First-principles data

formula, space group, system, expt., functional, result
(111) GaIn₃O₆ surface, Ia-3, -, -, DFT (r2SCAN), ionization potential 6.41 eV
Ga₂Sr₂S₅, Pbca, -, -, r²SCAN+rVV10, energy of formation -1.63 eV per atom
V₂TiC₃, C2/m, -, -, DFT (r2SCAN), "phonon-limited resistivity at 300 K along the best direction in r2SCAN, with any correction for spin-orbit coupling 32.83 μΩ cm"
CdHgMg₂S₄, I-42m, -, -, Boltzmann equation in r²SCAN, "share of the lattice thermal conductivity that is tunnelling between modes at 300 K by the Boltzmann equation in r2SCAN 3.47 %; ratio of the best direction's lattice thermal conductivity to the worst's at 300 K by the Boltzmann equation in r2SCAN 2.27; lattice thermal conductivity in its worst direction at 300 K by the Boltzmann equation in r2SCAN 2.06 W/(m K); mean width of the phonons, as a share of their frequency, at 300 K by the Boltzmann equation in r2SCAN 2.28 %; mean lattice thermal conductivity at 300 K by the Boltzmann equation in r2SCAN 3.80 W/(m K)"
MgCd2Se3, Cmc21, "carriers: electrons, per-atom: 0.1", -, DFT (r2SCAN), superconducting temperature with 0.1 electrons per atom in r2SCAN 6.6 K; superconducting temperature by anisotropic theory with 0.1 electrons per atom in r2SCAN 6.8 K; electron-phonon coupling λ with 0.1 electrons per atom in r2SCAN 1.32; logarithmic mean energy of the phonons that couple with 0.1 electrons per atom in r2SCAN 5.5 meV
SnCdTl₂Te₄, I-42m, "temperature: 900, bands: hse06, carriers: holes, doping: 19", -, phonons at Γ and the response to a field (r²SCAN+rVV10), "static permittivity, as AMSET was given it 28.3; polar phonon's effective energy 9 meV"
VO₂(M1), P2₁/c, -, formation enthalpy = -714.1 kJ/mol (298 K), r²SCAN+U, energy of formation -2.46 eV per atom
RhRb₃F₆, Fm-3m, -, -, the Bethe-Salpeter equation for an X-ray absorption spectrum (on r²SCAN's bands), cross-section at the first peak of the F K edge by the Bethe-Salpeter equation 1.44 Mb